Simulation summary

A Ga atom (bonded to 5 O; 2.73 Å from the defect) at interstitial H (charge -1; as a hydroxyl; nearest metals Ga at 2.4 Å, Ga at 2.6 Å, Ga at 2.7 Å, Zn at 3.0 Å and Ga at 3.2 Å) in a-Ga-Zn-O (cation ratio Ga:Zn = 5:1) was studied in DFT (r2SCAN) (remark: such values missed their lab check; a learned potential made the glass; metals trap two of the electrons), where its ⁷¹Ga NMR quadrupolar coupling parameter C_Q equals 10.1 MHz and its η (EFG) equals 0.62. The (Li$_\text{i}$–Sn$_\text{Hf}$) defect complex in m-hafnium(IV) oxide (charge +1, atom: O with 1 Li at 2.02 Å, 1 Sn at 2.15 Å and 3 Hf at 2.25 to 2.37 Å, 2.0 Å from the defect) was studied in r2SCAN ΔSCF (remark: such values missed their lab check), where its O 1s binding energy shift with respect to the corresponding site in the pristine bulk equals 0.39 eV, its O 1s XPS chemical shift vs. the mean of all oxygen sites in the defect-free crystal equals 0.64 eV, its initial-state term of ΔE$_B$(O 1s) (defective minus perfect crystal, same site) equals 0.55 eV and its final-state contribution to the O 1s core-level shift relative to the same site in the perfect crystal equals -0.16 eV. The V_N–C complex in hafnium(III) nitride (HfN) (Fm$\bar{3}$m) (C coordinated by 6 Hf, vacancy formation energy included, referenced to diamond and elemental N) was studied in PBEsol on rescaled r2SCAN geometries (remark: not checked against measurements), where its dissolution energy neglecting zero-point vibrations equals 1.39 eV. Within r2SCAN+rVV10//rev-vdW-DF2, the reaction HCl* → Cl* + H* on Si-terminated Mo3Si(110) precovered with 11.8 O per nm² (1.35 nm² cell) (remark: the same calculation in rev-vdW-DF2 missed its lab check on clean surfaces' barriers; the layer has a lower arrangement that the search missed; the surface itself rearranges; the clean surface's value is doubtful) is found to have a coverage-induced shift of the transition-state energy from its clean-surface value, both relative to the gas phase of 0.47 eV. Within ωB97M-V//ωB97X-D3(BJ), gaseous Co(CO)2(PMe3) (name: dicarbonyl(trimethylphosphine)cobalt) (remark: not checked against measurements) is found to have an adiabatic ionisation potential (AIP) of 5.71 eV. the reaction SiHCl3* → SiHCl2* + Cl* on Si-terminated PtSi(011) (axes b < a < c) precovered with 5.1 F per nm² (1.58 nm² cell) was studied in RPBE//rev-vdW-DF2 (remark: the clean surface's value is doubtful), where its coverage-induced shift of the transition-state energy from its clean-surface value, both relative to the gas phase equals 1.93 eV. Within PBEsol ΔSCF on r2SCAN+rVV10 geometries, a Hf atom (in a molecule with no bond to the surface; bonded to 12 C) of intact adsorbed HfCp2Me2 on a-Al$_2$O$_3$ (7.2 OH/nm²) (surface coverage 0.90 nm⁻²) (remark: its lab check passed, but had no case like this; one small patch, and a learned potential made the glass; the surface is metastable, as it has a lower form; its calibration, in a metal, may not carry over; less sure for a transition metal in a compound) is found to have a Hf 4f7/2 core ionization energy (relative to the vacuum level of the surface with no adsorbate, calibrated using one experimental peak) of 20.09 eV. Within r2SCAN+rVV10, a single Cl atom on free-standing monolayer 1H-MoS$_2$ with two S vacancies, one per face, as close together as possible (at the landing position) is found to have a wavenumber of the guest's highest vibration in the harmonic approximation (sheet immobilised) of 282 cm⁻¹, a harmonic wavenumber ν̃ of the 2nd highest guest mode (rigid membrane) of 278 cm⁻¹ and an ω$_{harm}$ of the guest (3rd highest mode, frozen sheet) of 274 cm⁻¹.